First-principles data

surface reaction AlF$_{3}$_ads → AlF$_{2}$_ads + F_ads on CoAl(110), Al/Co termination by harmonic transition-state theory on optB88-vdW//rev-vdW-DF2 (remark: the same calculation in rev-vdW-DF2 missed its lab check on barriers) -> log10 of the forward rate constant in s⁻¹ (200 °C) 6.2, log10 of the forward rate constant in s⁻¹ (300 °C) 7.4, log10 of the forward rate constant in s⁻¹ (400 °C) 8.3, log10 of the backward rate constant in s⁻¹ (300 °C, per site at unit coverages) 11.5, log10 of the reaction probability per collision from the gas (300 °C) 0.0
Al(CH$_{3}$CH(CH$_{2}$)CH$_{3}$)2Cl(ad) → Al(CH$_{3}$CH(CH$_{2}$)CH$_{3}$)2(ad) + Cl(ad) on Al$_{3}$Ti(110) (Al-terminated) by harmonic transition-state theory on r²SCAN+rVV10//rev-vdW-DF2 (remark: the same calculation in rev-vdW-DF2 missed its lab check on barriers) -> log10 of the forward rate constant in s⁻¹ (200 °C) 8.4, log10 of the forward rate constant in s⁻¹ (300 °C) 9.2, log10 of the forward rate constant in s⁻¹ (400 °C) 9.7, log10 of the backward rate constant in s⁻¹ (300 °C, per site at unit coverages) 9.5, log10 of the reaction probability per collision from the gas (300 °C) 0.0